DFT results

- added hydrogen atom in amorphous Ta36Si14N50, average over simulation cells: r²SCAN on a learned potential's geometries (remark: a learned potential made the glass; too high, as those sites weren't relaxed in DFT) median energy of its other sites above the most stable 1.42 eV
- added chlorine atom in amorphous Ru50Ta50, average over simulation cells: r²SCAN on a learned potential's geometries (remark: a learned potential made the glass; too high, as those sites weren't relaxed in DFT) median energy of its other sites above the most stable 2.14 eV